{"compound": "β-Si3N4", "system": "Si-site Ta, charge state +1", "method": "HSE06", "remark": "its small supercell probably lowers the symmetry", "radial distance R of the 3 nearest N atoms from Ta [Å]": 1.91, "longitudinal force constant Φ_L(Ta–N) for the 3 N atoms nearest to Ta [eV/Å²]": 24.6, "Ta–N distance (4th nearest N atom) [Å]": 1.92, "spring constant along the line from tantalum to the 4th closest nitrogen atom [eV/Å²]": 22.8}